Computed values

InGaZnO4 [P2/m], oxygen divacancy, Ga and Zn ordered in rows, charge 0, on the O site with 2 Ga at 1.88 to 2.15 Å and 2 Zn at 1.97 Å, atom: Ga with 3 O at 1.90 to 1.95 Å, 1.6 Å from the defect
functional: PBEsol ΔSCF on r2SCAN geometries
remark: such values missed their lab check, which had only other elements
core-level Ga 2p binding-energy shift (relative to the perfect crystal): -0.29 eV